First-principles data

Compound; Symmetry; Case; Theory; Theoretical Eg [eV]
(11-20) Y3Sb2Se surface; P-3m1; 8.5 Å thick; HISS+SOC; 0.0
(11-20) Sr2CuO2Br surface; R-3m; 4.0 Å thick; r2SCAN+SOC; 1.9
Ca4Ir2Rh2AlGa; C2; -; HSE12s; 0.0
Mo4ReS8Se2; Cm; sheet, 2 layers; DFT-LDA; 0.0
Ag7Au2; C2/m; -; optB86b-vdW; 0.0
HgSbP; P3m1; -; HSE06 hybrid DFT; 0.0
Y2HfGa2; P4/mbm; (100) surface, 10.9 Å film; HSE06 hybrid DFT; 0.0
(100) TiPtAuCu surface; I-4m2; 5.8 Å thick; HSE06 hybrid DFT; 0.0